DFT results

Ru(CO)5* → Ru(CO)4* + CO* on H-precovered, Al-terminated RuAl(100) (16.1 H/nm²), slab area 1.61 × 10⁻¹⁴ cm² per cell
functional: harmonic transition-state theory on optB88-vdW//rev-vdW-DF2
remark: the same calculation in rev-vdW-DF2 missed its lab check on clean surfaces' barriers; may be too fast, as any rise to the separated fragments isn't counted
log10 of the forward rate constant in s⁻¹ (200 °C): 9.8
log10 of the forward rate constant in s⁻¹ (300 °C): 10.7
log10 of the forward rate constant in s⁻¹ (400 °C): 11.3